Simulation summary

Task: estimate the DFT (r2SCAN) result for AlLa2Mg (Imm2).
Answer: La 5d partial density of states at the Fermi level per eV per La atom 1.16, La 4f partial density of states at the Fermi level per eV per La atom 0.12 and Al 3p partial density of states at the Fermi level per eV per Al atom 0.58

Q: What does DFT (r2SCAN) give for CaLa2In2 (P4/mbm)?
A: The Ca 3d partial density of states at the Fermi level per eV per Ca atom is 0.36, the La 5d partial density of states at the Fermi level per eV per La atom is 0.88, the La 4f partial density of states at the Fermi level per eV per La atom is 0.082, the In 5s partial density of states at the Fermi level per eV per In atom is 0.006 and the In 5p partial density of states at the Fermi level per eV per In atom is 0.63.

Task: estimate the DFT (r2SCAN) result for Nb2TaTi6 (Ibam).
Answer: Ti 3d partial density of states at the Fermi level per eV per Ti atom 0.96, Ta 5d partial density of states at the Fermi level per eV per Ta atom 0.50 and Nb 4d partial density of states at the Fermi level per eV per Nb atom 0.76

Task: estimate the DFT (r2SCAN) result for RuAl5 (P-62m).
Answer: Ru 4d partial density of states at the Fermi level per eV per Ru atom 0.65 and Al 3p partial density of states at the Fermi level per eV per Al atom 0.19

Q: What does DFT (r2SCAN) give for CrMnP (Pnma)?
A: The Cr 3d partial density of states at the Fermi level per eV per Cr atom is 0.45, the Mn 3d partial density of states at the Fermi level per eV per Mn atom is 0.56 and the P 3p partial density of states at the Fermi level per eV per P atom is 0.086.

Q: What does DFT (r2SCAN) give for Ag2Si2Y (I4/mmm)?
A: The Y 4d partial density of states at the Fermi level per eV per Y atom is 0.38, the Ag 4d partial density of states at the Fermi level per eV per Ag atom is 0.042 and the Si 3p partial density of states at the Fermi level per eV per Si atom is 0.19.

Q: What does DFT (r2SCAN) give for MnRh6SiAs3 (P-6m2)?
A: The Mn 3d partial density of states at the Fermi level per eV per Mn atom is 0.18, the Rh 4d partial density of states at the Fermi level per eV per Rh atom is 0.52, the Si 3p partial density of states at the Fermi level per eV per Si atom is 0.12, the As 4s partial density of states at the Fermi level per eV per As atom is 0.041 and the As 4p partial density of states at the Fermi level per eV per As atom is 0.23.

Task: estimate the DFT (r2SCAN) result for AsMn3N (I4/mcm).
Answer: Mn 3d partial density of states at the Fermi level per eV per Mn atom 0.10, As 4s partial density of states at the Fermi level per eV per As atom 0.004, As 4p partial density of states at the Fermi level per eV per As atom 0.050 and N 2p partial density of states at the Fermi level per eV per N atom 0.028

Q: What does DFT (r2SCAN) give for Ni3S2Sb2 (C2/m)?
A: The Ni 3d partial density of states at the Fermi level per eV per Ni atom is 0.28, the Sb 5s partial density of states at the Fermi level per eV per Sb atom is 0.031, the Sb 5p partial density of states at the Fermi level per eV per Sb atom is 0.30 and the S 3p partial density of states at the Fermi level per eV per S atom is 0.18.

Task: estimate the DFT (r2SCAN) result for Zn3SiAs4 (Pmn21).
Answer: Zn 3d partial density of states at the Fermi level per eV per Zn atom 0.042, Si 3p partial density of states at the Fermi level per eV per Si atom 0.079, As 4s partial density of states at the Fermi level per eV per As atom 0.009 and As 4p partial density of states at the Fermi level per eV per As atom 0.80

Task: estimate the DFT (r2SCAN) result for AgAlAuCu (F-43m).
Answer: Cu 3d partial density of states at the Fermi level per eV per Cu atom 0.094, Ag 4d partial density of states at the Fermi level per eV per Ag atom 0.050, Au 5d partial density of states at the Fermi level per eV per Au atom 0.077 and Al 3p partial density of states at the Fermi level per eV per Al atom 0.40

Q: What does DFT (r2SCAN) give for Co4InSc (F-43m)?
A: The Sc 3d partial density of states at the Fermi level per eV per Sc atom is 0.39, the Co 3d partial density of states at the Fermi level per eV per Co atom is 1.29, the In 5s partial density of states at the Fermi level per eV per In atom is 0.015 and the In 5p partial density of states at the Fermi level per eV per In atom is 0.44.

Q: What does DFT (r2SCAN) give for Mo4Nb2VW2 (C2/m)?
A: The Nb 4d partial density of states at the Fermi level per eV per Nb atom is 0.38, the V 3d partial density of states at the Fermi level per eV per V atom is 0.64, the W 5d partial density of states at the Fermi level per eV per W atom is 0.36 and the Mo 4d partial density of states at the Fermi level per eV per Mo atom is 0.37.

Task: estimate the r2SCAN+rVV10 result for Bi2EuPd2 (P4/nmm).
Answer: Eu 5d partial density of states at the Fermi level per eV per Eu atom 0.41, Eu 4f partial density of states at the Fermi level per eV per Eu atom 0.61, Pd 4d partial density of states at the Fermi level per eV per Pd atom 0.26, Bi 6s partial density of states at the Fermi level per eV per Bi atom 0.048 and Bi 6p partial density of states at the Fermi level per eV per Bi atom 0.44

Q: What does DFT (r2SCAN) give for Mg2AgIn (I4/mmm)?
A: The Ag 4d partial density of states at the Fermi level per eV per Ag atom is 0.039, the In 5s partial density of states at the Fermi level per eV per In atom is 0.10 and the In 5p partial density of states at the Fermi level per eV per In atom is 0.52.

Task: estimate the DFT (r2SCAN) result for Ca2Cu2PSb (P-6m2).
Answer: Ca 3d partial density of states at the Fermi level per eV per Ca atom 0.12, Cu 3d partial density of states at the Fermi level per eV per Cu atom 0.007, Sb 5s partial density of states at the Fermi level per eV per Sb atom 0.001, Sb 5p partial density of states at the Fermi level per eV per Sb atom 0.026 and P 3p partial density of states at the Fermi level per eV per P atom 0.019

Q: What does DFT (r2SCAN) give for In2Sn7 (P-31m)?
A: The In 5s partial density of states at the Fermi level per eV per In atom is 0.15, the In 5p partial density of states at the Fermi level per eV per In atom is 0.27, the Sn 5s partial density of states at the Fermi level per eV per Sn atom is 0.083 and the Sn 5p partial density of states at the Fermi level per eV per Sn atom is 0.39.

Q: What does DFT (r2SCAN) give for tetragonal PSn?
A: The Sn 5s partial density of states at the Fermi level per eV per Sn atom is 0.11, the Sn 5p partial density of states at the Fermi level per eV per Sn atom is 0.16 and the P 3p partial density of states at the Fermi level per eV per P atom is 0.16.

Q: What does DFT (r2SCAN) give for SrCdGa3 (I-4m2)?
A: The Sr 4d partial density of states at the Fermi level per eV per Sr atom is 0.25, the Cd 4d partial density of states at the Fermi level per eV per Cd atom is 0.013, the Ga 4s partial density of states at the Fermi level per eV per Ga atom is 0.028 and the Ga 4p partial density of states at the Fermi level per eV per Ga atom is 0.23.

Q: What does DFT (r2SCAN) give for Al3Mn2 (P-1)?
A: The Mn 3d partial density of states at the Fermi level per eV per Mn atom is 0.66 and the Al 3p partial density of states at the Fermi level per eV per Al atom is 0.17.

Q: What does DFT (r2SCAN) give for Mg5Pd4Ga (P4/mmm)?
A: The Pd 4d partial density of states at the Fermi level per eV per Pd atom is 0.16, the Ga 4s partial density of states at the Fermi level per eV per Ga atom is 0.12 and the Ga 4p partial density of states at the Fermi level per eV per Ga atom is 0.45.

Task: estimate the DFT (r2SCAN) result for Ce2Ge4IrPd (Amm2).
Answer: Ce 5d partial density of states at the Fermi level per eV per Ce atom 0.46, Ce 4f partial density of states at the Fermi level per eV per Ce atom 0.97, Ir 5d partial density of states at the Fermi level per eV per Ir atom 0.38, Pd 4d partial density of states at the Fermi level per eV per Pd atom 0.30, Ge 4s partial density of states at the Fermi level per eV per Ge atom 0.057 and Ge 4p partial density of states at the Fermi level per eV per Ge atom 0.25

Task: estimate the DFT (r2SCAN) result for LaRhY2 (Cmcm).
Answer: La 5d partial density of states at the Fermi level per eV per La atom 1.23, La 4f partial density of states at the Fermi level per eV per La atom 0.14, Y 4d partial density of states at the Fermi level per eV per Y atom 1.14 and Rh 4d partial density of states at the Fermi level per eV per Rh atom 0.25

Q: What does DFT (r2SCAN) give for HfMgRh2 (P4/mmm)?
A: The Hf 5d partial density of states at the Fermi level per eV per Hf atom is 0.23 and the Rh 4d partial density of states at the Fermi level per eV per Rh atom is 0.25.